{"formula": "H2 adsorbed on the (111) face of iridium with an existing adlayer of 3.1 acac/nm²", "case": "1.61 nm² cell, acac: acetylacetonate", "xc": "rev-vdW-DF2", "remark": "an adsorbed state may be short-lived; only a state on top of the layer, and a chemisorbed one may have been missed; it may split as it lands; the layer has a lower arrangement that the search missed; the search may have missed a lower arrangement of the layer", "intra-adsorbate H–H bond length [Å]": 0.75}